Formula	Symmetry	Case	Functional	Remark	Result
BaLaMg5Si3	Imm2	-	SCAN+rVV10	-	D(E) averaged from about 0.4 eV below to about 0.4 eV above EF 0.350 states/eV per atom
InAlTe2S	Cm, No. 8	-	r²SCAN+D3(BJ)-ATM	-	hole conductivity effective mass (directional harmonic mean) 0.426 m₀; ΔE_mix vs. Cmc21 InAlS3 and Cmc21 InAlTe3 57.92 meV per atom
ScRu2Ge2	I4/mmm	neutral Ge vacancy, 25-atom cell	r²SCAN	-	D(E) averaged from about 0.4 eV below to about 0.4 eV above EF 0.533 states/eV per atom
TaTi2O6	P4_2/mnm, No. 136	F at the O position (site 1 of 2), substitution level 1/24	GGA-PBEsol	-	D(E) averaged from about 0.4 eV below to about 0.4 eV above EF 0.512 states/eV per atom; electron spin polarization in an energy window around EF 41.15 %; total spin magnetic moment of the cell 4.424 μ_B; maximum atom-resolved spin moment 0.400 μ_B
InVCGe	R3m	-	LDA	-	D(E) averaged from about 0.2 eV below to about 0.2 eV above EF 0.333 states/eV per atom; avg. Fermi velocity vF 3.414 10⁵ m/s
MnFe3Ni2	C2/m	(001) surface, 10.4 Å film	PBEsol+DMFT	-	largest lasting magnetic moment of any d shell in the paramagnetic regime 3.684 μ_B; max. instantaneous d moment 3.808 μ_B
GeSb2Te4	R3m, No. 160	Pd at the Ge position, substitution level 1/7	TASK	doubtful: the moment doesn't fit the electron count, so bands are partly filled on this k-mesh	total spin magnetic moment of the cell 1.75 μ_B; maximum atom-resolved spin moment 0.443 μ_B
Pt3Se4Te2	-	vanadium at the Pt position (next to 3 Se and 3 Te) in a sheet, substitution level 1/9	TM	doubtful	ionisation energy 4.94 eV
KAlS2(001)	C2/c, No. 15	5.1 Å thick film	LDA	doubtful: the cells may differ in a second way, such as a distortion that only some of them made, so their differences needn't come from the stated change	calculated smallest direct gap 2.796 eV
Y3Rh2Sn	P4/mmm, No. 123	-	PET-OMAD-S (machine-learned potential)	-	formation energy from the elements -0.79 eV per atom
Ga3NP2(010)	Imm2, No. 44	16.4 Å thick film	r²SCAN	-	ionisation energy 5.50 eV
Ti4FeZn	P4/mmm, No. 123	-	optB86b-vdW	doubtful: it includes the strain energy of another functional's geometry	formation energy from the elements -0.24 eV per atom
Hf2Zr3Sb3	P6_3/mcm, No. 193	neutral Zr-site vacancy, supercell of 32 atoms	HSE	-	D(E) averaged from about 0.4 eV below to about 0.4 eV above EF 0.556 states/eV per atom
ZrTa2NbN4(110)	P4mm, No. 99	4.4 Å thick film	HSE	-	D(E) averaged from about 0.2 eV below to about 0.2 eV above EF 0.339 states/eV per atom
GaGe2Sb	I-42d, No. 122	-	GGA-PBEsol	-	D(E) averaged from about 0.4 eV below to about 0.4 eV above EF 0.085 states/eV per atom
CoPt2Cu4(010)	Immm, No. 71	3.6 Å thick film	r²SCAN	-	workfunction 4.76 eV
Al5As2Sb3	Cm, No. 8	Si at the Sb position (site 2 of 2), substitution level 1/9	HLE17	-	calculated largest Eg near the Fermi energy 1.368 eV; calculated gap between the highest occupied and lowest unoccupied levels 0.000 eV
Ca2PtAu	P4/mmm, No. 123	-	GGA-PBEsol	doubtful	D(E) averaged from about 0.2 eV below to about 0.2 eV above EF 0.412 states/eV per atom
KRbReBr6	F-43m, No. 216	-	PET-OMat-S (machine-learned potential)	not the ground state	ΘD (elastic) 105.0 K
MgZrAu6	C2/m, No. 12	neutral Au-site vacancy (next to 8 Au, 2 Mg and 2 Zr), supercell of 32 atoms	TM	-	D(E) averaged from about 0.4 eV below to about 0.4 eV above EF 0.394 states/eV per atom
trigonal GeSb4Te7	-	Mn at the Ge position, substitution level 1/4	r²SCAN+rVV10	-	total spin magnetic moment of the cell 4.993 μ_B; maximum atom-resolved spin moment 4.321 μ_B
Ti3WAl2C2	P3m1	neutral C vacancy (next to 6 Ti), 32-atom cell, from the pure elements	GGA-PBEsol	-	ΔEf 3.01 eV
Bi3SbSTe5	Cm, No. 8	neutral Bi-site vacancy (site 2 of 3), supercell of 30 atoms	r²SCAN+D3(BJ)	doubtful: the moment doesn't fit the electron count, so bands are partly filled on this k-mesh	total spin magnetic moment of the cell 1.437 μ_B; maximum atom-resolved spin moment 0.250 μ_B
TiPd7	I4/mmm	-	HSE	-	calculated energy gap 0.00 eV
Sc5GeTe4	I4/m	(100) surface, 13.7 Å film	LDA	-	workfunction 3.54 eV
Ti5TaN6	C2/m, No. 12	-	SevenNet-l3i5 (machine-learned potential)	-	B0 296 GPa
Ag2RhCl6	R-3	neutral O interstitial, 36-atom cell	r²SCAN+D3(BJ)	-	D(E) averaged from about 0.4 eV below to about 0.4 eV above EF 0.649 states/eV per atom
CsGaBiH	P3m1, No. 156	-	HISS	-	calculated smallest direct gap 0.584 eV; hole conductivity effective mass (directional harmonic mean) 0.077 m₀
Sc5As4S(110)	I4/m, No. 87	12.0 Å thick film	HSE	doubtful: it includes the strain energy of another functional's geometry	γ_surf 1.18 J m-2
AgTaF6	P4_2/mcm, No. 132	Cl at the F position (site 1 of 2), substitution level 1/24	SevenNet-l3i5+D3(BJ) (machine-learned potential)	-	substitution energy 2.03 eV
HfZr2Ti2N5(110)	I4mm, No. 107	8.9 Å thick film	GGA-PBEsol	-	γ_surf 1.53 J m-2
HfPtGe	P31m	Pd substituting for Pt, 1 in 9	r²SCAN+SOC	-	D(E) averaged from about 0.4 eV below to about 0.4 eV above EF 0.350 states/eV per atom